We ran rev-vdW-DF2//r2SCAN+rVV10 on the etch step *MoBr2 + *Br → MoBr3(g) (the Mo is an adatom, and takes Br from the terrace) on Mo(110) with 0.9 Br per nm² on its terrace (1.12 nm² cell) (remark: not checked against measurements; other bonds change too; the open-shell product is less sure) and found that its reaction energy (to the separated products) is 6.49 eV and its desorption energy of the gaseous product is 5.95 eV.
We ran r2SCAN+rVV10//rev-vdW-DF2 on the surface reaction CH3CH_ads → CH3_ads + CH_ads at the Al/Co-terminated (110) surface of CoAl (remark: not checked against measurements; the slab's lower magnetic state isn't used) and found that its reaction energy (each species adsorbed separately) is -0.28 eV.
We ran r2SCAN+rVV10 on the reaction BuPO3H2 → O2P(OH)Bu* + H* (by O-H scission; BuPO3H2 = butylphosphonic acid) on amorphous TiO2 surface bearing 4.1 OH groups per nm² (slab cell with a surface area of 1.46 nm²) (remark: not checked against measurements; one patch of a glass that a learned potential made) and found that its reaction energy (from the separated reactants to the adsorbed products) is -2.41 eV.
We ran HSE06-D3(BJ)//r2SCAN+rVV10 on the etch step (*Ge)2(*GeH)SiH + F2(g) → (*Ge)(*GeH)SiHF + *GeF (F2 breaking the Si-Ge back bond) on (100)-oriented Si0.5Ge0.5 with a 2×1 surface whose dimer atoms each carry one H (at the Si atom initially bonded to one H (1.49 Å) and three Ge (2.38, 2.39, 2.45 Å), 2.39 Å bond cleaved, 1.22 nm² surface cell) (remark: not checked against measurements; one random arrangement of the alloy) and found that its reaction energy (from the separated reactants to the product) is -6.12 eV.
We ran optB88-vdW//rev-vdW-DF2 on the surface reaction CH3CH2CH2CH2_ads → CH3CH2CH2CH_ads + H_ads on single-crystal Ru(10-11) (remark: not checked against measurements) and found that its reaction energy (each species adsorbed separately) is -0.41 eV.
When the reaction O-H* + Ta(NMe2)5 → O-Ta(NMe2)4* + HNMe2 (Ta(NMe2)5 = pentakis(dimethylamido)tantalum) at a full inhibitor layer of bis(dimethylamino)dimethylsilane (bound by SiMe2(NMe2)2 + H* → SiC4H12N* + C2H7N; 0.7 per nm²) on model SiOCH: methylated a-SiO2, 2.8 Si-CH3 nm⁻², 1.4 OH nm⁻² (slab cell with a surface area of 1.45 nm²) is calculated with ωB97M-V//r2SCAN+rVV10 (remark: not checked against measurements; one patch of a glass that a learned potential made; the slab may have a lower form), the reaction energy (from the separated reactants to the adsorbed products) is -1.29 eV and the reaction energy (from the separated reactants to the separated products) is -0.75 eV.
When BBB_ads → B2_ads + B_ads on silicon-terminated CoSi2(111) is calculated with RPBE//rev-vdW-DF2 (remark: not checked against measurements; a pose that displaces a surface atom is lower), the reaction energy (each species adsorbed separately) is -0.37 eV.
When Mo(NH)Cl_ads → MoCl_ads + NH_ads on Mo2N(001) (β phase, Mo/N surface termination) is calculated with r2SCAN+rVV10//rev-vdW-DF2 (remark: this method puts whole depositions too far uphill), the reaction energy (each species adsorbed separately) is 0.67 eV.